Computed values

| crystal | symmetry | functional | shear modulus [GPa] | Young's modulus [GPa] |
|---|---|---|---|---|
| Ba2CaLa2Ce3O12 | #38 | r²SCAN | 48 | 124 |
| CaMg8Ag4 | #139 | r²SCAN | 25 | 65 |
| Cu2SiF8 | #12 | r²SCAN+U+rVV10 | 25 | 63 |
| KInBi | #129 | r²SCAN+rVV10 | 4 | 12 |
| Mg4RhCu | #124 | r²SCAN | 29 | 75 |
| Cs2AlOHF5 | #12 | r²SCAN+rVV10 | 18 | 46 |
| Hg2AuAlTe4 | #121 | r²SCAN+rVV10 | 16 | 43 |
| ErLuO2(O2) | Cm | r²SCAN | 73 | 193 |